Task: estimate the HSE06+SOC result for holes in LaB3O6 [C2/c].
Answer: thermoelectric power at 300 K and a carrier density of 1e+18 cm⁻³ 726 μV/K, thermoelectric power at 300 K and a carrier density of 1e+19 cm⁻³ 527 μV/K, thermoelectric power at 300 K and a carrier density of 1e+20 cm⁻³ 331 μV/K and thermoelectric power at 300 K and a carrier density of 1e+21 cm⁻³ 143 μV/K

Task: estimate the r²SCAN and r²SCAN+rVV10 result for MgSb₂F₁₂ (magnesium hexafluoroantimonate) [P1̄].
Answer: static dielectric constant κ 4.4